{"formula": "P-doped Σ9 (114)[11̄0] symmetric tilt grain boundary in bcc Mo", "case": "one solute atom per 0.84 nm²", "xc": "r2SCAN", "remark": "this method missed its lab check", "segregation energy from a substitutional site in bulk Mo (negative if bound) (most stable site) [eV]": -2.12}